With HSE06 on r2SCAN geometries, we obtain for the APB on (110) in CSi (space group F-43m) (after sliding sideways from the ideal structure, under 3% tensile strain along the plane's normal, counting the work against that constant stress) (remark: not checked against measurements) a fault energy of 2048 mJ/m².